r2SCAN+rVV10 gives N/Ge(100), coverage 3.1 N nm⁻², adsorbed on the clean p(2×2) buckled-dimer reconstruction (lateral cell area of 1.28 nm²) (remark: a rebuilt layer, which a real surface needn't reach) a pre-modification mean Bader charge of surface Ge that becomes bonded to 1 added N of 0.00 e, a q_Ge from Bader analysis, averaged over surface Ge with 1 bonded added N, after modification of 0.59 e, a pre-modification average Ge–Ge back-bond distance (bonds that remain unbroken) at surface Ge sites that bind 1 added N of 2.495 Å and an average length of the unbroken Ge–Ge back bonds after surface modification, for surface Ge atoms with 1 added N attached of 2.521 Å.
r2SCAN+rVV10 gives AlN(10-10), with one F on each top Al and one H on each top N, after replacing 2.2 N per nm² by 3 F each (lateral cell area of 0.93 nm²) (remark: a rebuilt layer, which a real surface needn't reach) a pre-modification mean Bader charge of surface Al that becomes bonded to 1 added F of 2.51 e, a q_Al from Bader analysis, averaged over surface Al with 1 bonded added F, after modification of 2.54 e, a starting mean length of the surviving Al–N back bonds at surface Al to which 1 added F will be bonded of 1.888 Å and a final mean length of surviving Al–N back bonds at surface Al coordinated by 1 added F of 1.870 Å.
r2SCAN+rVV10 gives α-cristobalite SiO2(101) with 4.9 single silanols per nm², after adsorbing 4.9 HF per nm² (1.63 nm² cell) a pre-modification mean Bader charge of surface Si that becomes bonded to 1 added F of 3.35 e, a q_Si from Bader analysis, averaged over surface Si with 1 bonded added F, after modification of 3.37 e, a starting mean length of the surviving Si–O back bonds at surface Si to which 1 added F will be bonded of 1.618 Å and a final mean length of surviving Si–O back bonds at surface Si coordinated by 1 added F of 1.609 Å.
r2SCAN+rVV10 gives NiSi(010) (Pnma, b < a and b < c) with 10.6 Cl atoms per nm² adsorbed on the clean surface (lateral cell area of 1.13 nm²) (remark: a rebuilt layer, which a real surface needn't reach; the starting surface has a lower form) a pre-modification mean Bader charge of surface Si that becomes bonded to 1 added Cl of 0.29 e, a q_Si from Bader analysis, averaged over surface Si with 1 bonded added Cl, after modification of 1.01 e, a pre-modification mean length of intact back-bonds to Ni and Si at surface Si sites that receive 1 added Cl of 2.366 Å and an avg. length of intact Si–Ni/Si–Si back bonds, after modification, surface Si with 1 added Cl of 2.308 Å.
r2SCAN+rVV10 gives initially clean Al(111) after adsorption of 14.5 F atoms per nm² (lateral cell area of 0.83 nm²) (remark: a rebuilt layer, which a real surface needn't reach) a pre-modification mean Bader charge of surface Al that becomes bonded to 1 added F of 0.01 e, a q_Al from Bader analysis, averaged over surface Al with 1 bonded added F, after modification of 0.42 e, a pre-modification average Al–Al back-bond distance (bonds that remain unbroken) at surface Al sites that bind 1 added F of 2.836 Å and an average length of the unbroken Al–Al back bonds after surface modification, for surface Al atoms with 1 added F attached of 2.818 Å.
r2SCAN+rVV10 predicts that Si(100)-(2×1), with one H on each dimer atom, after adsorbing 3.4 HF per nm² (1.18 nm² cell) (remark: a rebuilt layer, which a real surface needn't reach) has an average Bader atomic charge before the modification, for lifted surface Si bonded to 3 of the added F of 0.68 e, a post-modification mean Bader charge, lifted surface Si bonded to 3 added F of 2.12 e, a mean Si–Si back-bond length before modification (intact bonds, lifted surface Si bonded to 3 added F) of 2.408 Å and an average length of the intact Si–Si back bonds after surface modification, for a lifted surface Si bonded to 3 added F of 2.329 Å.
r2SCAN+rVV10 gives initially clean Mo(100) after adsorption of 2.5 N atoms per nm² (lateral cell area of 0.79 nm²) (remark: r2SCAN+rVV10's magnetism here may be an artefact) a pre-modification mean Bader charge of surface Mo that becomes bonded to 1 added N of -0.05 e, a q_Mo from Bader analysis, averaged over surface Mo with 1 bonded added N, after modification of 0.25 e, a pre-modification average Mo–Mo back-bond distance (bonds that remain unbroken) at surface Mo sites that bind 1 added N of 2.706 Å and an average length of the unbroken Mo–Mo back bonds after surface modification, for surface Mo atoms with 1 added N attached of 2.767 Å.
r2SCAN+rVV10 gives (100)-(2×1) Si$_{0.5}$Ge$_{0.5}$ with a single H on each dimer atom, having adsorbed 3.3 HCl per nm² (lateral cell area of 1.23 nm²) (remark: a rebuilt layer, which a real surface needn't reach; one random arrangement of the alloy) a pre-modification mean Bader charge of surface Si that becomes bonded to 1 added H of 0.47 e, a q_Si from Bader analysis, averaged over surface Si with 1 bonded added H, after modification of 1.16 e, a pre-modification mean length of intact back-bonds to Ge and Si at surface Si sites that receive 1 added H of 2.381 Å and an avg. length of intact Si–Ge/Si–Si back bonds, after modification, surface Si with 1 added H of 2.369 Å.
r2SCAN+rVV10 gives InP(110) (initially clean) + 8.2 HCl(ads) per nm² (lateral cell area of 1.47 nm²) (remark: a rebuilt layer, which a real surface needn't reach) a pre-modification mean Bader charge of surface P that becomes bonded to 1 added H of -0.87 e, a q_P from Bader analysis, averaged over surface P with 1 bonded added H, after modification of -0.13 e, a starting mean length of the surviving P–In back bonds at surface P to which 1 added H will be bonded of 2.537 Å and a final mean length of surviving P–In back bonds at surface P coordinated by 1 added H of 2.557 Å.
r2SCAN+rVV10 predicts that Br-substituted a-HfO$_2$ (initially bare, 5.0 O nm⁻² replaced, 2 Br for each) (lateral cell area of 1.20 nm²) (remark: a rebuilt layer, which a real surface needn't reach; one patch of a glass that a learned potential made) has a pre-modification mean Bader charge of surface Hf that becomes bonded to 1 added Br of 2.68 e, a q_Hf from Bader analysis, averaged over surface Hf with 1 bonded added Br, after modification of 2.66 e, a starting mean length of the surviving Hf–O back bonds at surface Hf to which 1 added Br will be bonded of 2.156 Å and a final mean length of surviving Hf–O back bonds at surface Hf coordinated by 1 added Br of 2.110 Å.
r2SCAN+rVV10 predicts that MgO(100) (initially clean) + 11.4 HF(ads) per nm² (lateral cell area of 1.41 nm²) (remark: a rebuilt layer, which a real surface needn't reach) has a pre-modification mean Bader charge of surface O that becomes bonded to 1 added H of -1.74 e, a q_O from Bader analysis, averaged over surface O with 1 bonded added H, after modification of -1.50 e, a starting mean length of the surviving O–Mg back bonds at surface O to which 1 added H will be bonded of 2.104 Å and a final mean length of surviving O–Mg back bonds at surface O coordinated by 1 added H of 2.126 Å.
r2SCAN+rVV10 predicts that the initially bare (100) surface of NiO after replacing 0.7 O per nm² with 2 Cl each (lateral cell area of 1.38 nm²) has a pre-modification mean Bader charge of surface Ni that becomes bonded to 1 added Cl of 1.24 e, a q_Ni from Bader analysis, averaged over surface Ni with 1 bonded added Cl, after modification of 1.22 e, a starting mean length of the surviving Ni–O back bonds at surface Ni to which 1 added Cl will be bonded of 2.067 Å and a final mean length of surviving Ni–O back bonds at surface Ni coordinated by 1 added Cl of 2.072 Å.